LiMgBN2 (I-4m2) by r²SCANh => computed bandgap 3.66 eV